First-principles data

According to PET-OMAD-S (machine-learned potential), Nb1 Sb1 Sc2 (Ama2, orthorhombic) has an E$_{form}$ of -0.40 eV/atom.
According to PET-OMAD-S (machine-learned potential), Al1 Ga6 N1 Sb6 (Imm2, orthorhombic) has an E$_{form}$ of -0.08 eV/atom.
According to PET-OMAD-S (machine-learned potential), Au1 Cu1 Sn1 Te3 (P2$_{1}$/m, monoclinic) has an E$_{form}$ of -0.08 eV/atom.
According to PET-OMat-S (machine-learned potential), Cr3 N5 Nb2 (P$\bar{6}$m2, hexagonal) has an E$_{form}$ of -0.68 eV/atom.
According to r2SCAN meta-GGA, TaIr2 (P6422) has an E$_{form}$ of -0.44 eV/atom.
At the DFT (PBEsol) level, Ge4 Li3 Ni8 Zn1 (I4/mmm, tetragonal) shows an E$_{form}$ of -0.22 eV/atom.
At the r2SCAN meta-GGA level, Pb6S5 (C2/m) shows an E$_{form}$ of -0.52 eV/atom.
According to HSE06 hybrid DFT, Ag3 Ni2 (I4/mmm, tetragonal) (remark: doubtful: the cell isn't fully relaxed) has an E$_{form}$ of 0.07 eV/atom.
According to PET-OMat-S (machine-learned potential), BaWN3 (C2/m) has an E$_{form}$ of -0.69 eV/atom.
According to PET-OMat-S (machine-learned potential), Se1 Te7 Zn8 (Pmm2, orthorhombic) has an E$_{form}$ of -0.50 eV/atom.
At the MACE-MPA-0 (machine-learned potential) level, Ba2Al3GaSe8 (Pm) shows an E$_{form}$ of -1.27 eV/atom.
According to DFT-LDA, Ir2 Nb5 Ta1 (P$\bar{4}$m2, tetragonal) (remark: doubtful: it includes the strain energy of another functional's geometry) has an E$_{form}$ of -0.42 eV/atom.
According to DFT-LDA, P1 Ti2 (Pnma, orthorhombic) (remark: doubtful: it includes the strain energy of another functional's geometry) has an E$_{form}$ of -1.19 eV/atom.
At the rev-vdW-DF2 level, Ga2B2N3P (R3m) shows an E$_{form}$ of -0.45 eV/atom.
According to optPBE-vdW, Co3 In1 Mn2 (Cmmm, orthorhombic) (remark: doubtful: it includes the strain energy of another functional's geometry) has an E$_{form}$ of 0.09 eV/atom.
At the rSCAN level, Al1 B1 In1 P3 (Imm2, orthorhombic) (remark: doubtful: it includes the strain energy of another functional's geometry) shows an E$_{form}$ of -0.23 eV/atom.
According to HSE06 hybrid DFT, Cr1 Mo1 V2 (P4/mmm, tetragonal) has an E$_{form}$ of 0.19 eV/atom.
According to MACE-MPA-0 (machine-learned potential), MnZnCd2In3 (C2/m) has an E$_{form}$ of 0.14 eV/atom.
At the HSE06 hybrid DFT level, In2 O6 Sb1 Sc1 (R3, rhombohedral) (remark: doubtful: it includes the strain energy of another functional's geometry) shows an E$_{form}$ of -1.96 eV/atom.
According to MACE-MPA-0 (machine-learned potential), Cu3 V1 (Pmmn, orthorhombic) has an E$_{form}$ of 0.16 eV/atom.
At the SevenNet-l3i5 (machine-learned potential) level, O3 Sr2 Y1 (P$\bar{3}$m1, trigonal) (P$\bar{3}$m1 atomic arrangement with 17% mixed pairs) shows an E$_{form}$ of -2.72 eV/atom.
At the MACE-MPA-0 (machine-learned potential) level, NaSrSb (P63/mmc) shows an E$_{form}$ of -0.75 eV/atom.
According to r2SCAN meta-GGA, La4 Nb1 O10 Zr1 (Amm2, orthorhombic) has an E$_{form}$ of -3.52 eV/atom.
According to MACE-MPA-0 (machine-learned potential), Au4 Bi4 Cu1 (I$\bar{4}$2m, tetragonal) has an E$_{form}$ of -0.01 eV/atom.
At the r2SCAN meta-GGA level, Au2 Cu1 Pd7 Sn2 (Cm, monoclinic) shows an E$_{form}$ of -0.32 eV/atom.
At the optPBE-vdW level, Cd3Pb3Se2Te4 (Cm) (remark: doubtful: it includes the strain energy of another functional's geometry) shows an E$_{form}$ of -0.40 eV/atom.
At the RPA@r2SCAN level, Hg1 P1 Sb1 (R3m, rhombohedral) (remark: doubtful: it includes the strain energy of another functional's geometry) shows an E$_{form}$ of 0.16 eV/atom.
According to DFT-LDA, As2 Cu1 K5 (R$\bar{3}$m, rhombohedral) (remark: doubtful: it includes the strain energy of another functional's geometry) has an E$_{form}$ of -0.38 eV/atom.
According to DFT-LDA, Rh4 Sc1 Zn1 Zr2 (R$\bar{3}$m, rhombohedral) (remark: doubtful: it includes the strain energy of another functional's geometry) has an E$_{form}$ of -0.80 eV/atom.
At the optB86b-vdW level, C1 V3 (Cmcm, orthorhombic) (remark: doubtful: it includes the strain energy of another functional's geometry) shows an E$_{form}$ of -0.39 eV/atom.
At the AM05 level, Ca1 I6 K1 Na1 Sr1 (R3, rhombohedral) (remark: doubtful: it includes the strain energy of another functional's geometry) shows an E$_{form}$ of -1.59 eV/atom.
At the r2SCAN+rVV10 level, 1T-TaTe$_{2}$ (P$\bar{3}$m1, trigonal) shows an E$_{form}$ of -0.38 eV/atom.